Simulation summary

hydroxylated monoclinic HfO2(-111), with 2.3 terminal OH and 2.3 bridging OH per nm², N atom (in C12H30HfN3; bonded to 2 C and Hf) of the adsorbed product of the step O-H* + Hf(NEt2)4 → O-Hf(NEt2)3* + HNEt2, coverage 0.76 per nm² by r2SCAN ΔSCF on r2SCAN+rVV10 geometries (remark: not checked against measurements; the product may have lower forms) -> core-level N 1s binding-energy shift (relative to N bonded to 2 C and Hf in gaseous Hf(NEt2)4) -0.16 eV, initial-state part of the N 1s shift (relative to N bonded to 2 C and Hf in gaseous Hf(NEt2)4) 0.63 eV